Task: estimate the r2SCAN result for a Si dangling bond (backed by three C) with N in place of the Si near the interface of Al2O3 on 4H-SiC(0001) (0.9 Å into the 4H-SiC from interface 1, the Si face, (0001), of 4H-SiC against Al2O3) (remark: one site in one model; shallow levels aren't counted).
Answer: thermodynamically stable charge state with the Fermi level at the 4H-SiC CBM 0.00 e